{"formula": "monoclinic AmMoO4", "sg": "C2/c, No. 15", "xc": "r2SCAN+U", "formation enthalpy [eV atom⁻¹]": -2.64}
{"formula": "rhombohedral La8Ge3Se4S", "sg": "R-3m, No. 166", "xc": "r2SCAN+rVV10", "formation enthalpy [eV atom⁻¹]": -1.88}